First-principles data

With optB88-vdW, we obtain for Au2PdAg [F-43m] a DOS near EF (about ±0.2 eV) of 0.288 states/eV per atom and a Fermi velocity averaged over the Fermi surface of 9.369 10⁵ m/s.

Calculations on rhombohedral HgNi₄Mn₂Si [No. 166] with optB88-vdW yield a DOS near EF (about ±0.2 eV) of 0.626 states/eV per atom, a spin polarization near the Fermi level of -15.59 % and a largest atomic spin magnetic moment of 3.274 μB.

With rev-vdW-DF2, we obtain for 1T-TiSSe a DOS near EF (about ±0.2 eV) of 0.231 states/eV per atom, a Fermi velocity averaged over the Fermi surface of 3.495 10⁵ m/s, a Voigt–Reuss–Hill shear modulus of 26.82 GPa, a modulus of elasticity (Hill average) of 65.24 GPa, a second-order elastic constant C11 of 121.0 GPa and a second-order elastic constant C12 of 26.34 GPa.

Calculations on monoclinic Ni₃CoGe₂Si₂ [No. 6] (+1% uniaxial strain along [001]) with r2SCAN yield a DOS near EF (about ±0.2 eV) of 0.285 states/eV per atom.